{"compound": "CrMo₂CN₂", "space_group": "P6̄m2", "system": "phosphorus substitutional on nitrogen, 1 in 8", "method": "HSE06", "remark": "doubtful: it includes the strain energy of another functional's geometry", "substitutional energy [eV]": -2.3}
{"compound": "Nb₆MoCr", "space_group": "I4/mmm", "system": "copper substitutional on chromium, 1 in 4", "method": "PET-OMat-S (machine-learned potential)", "substitutional energy [eV]": 0.2}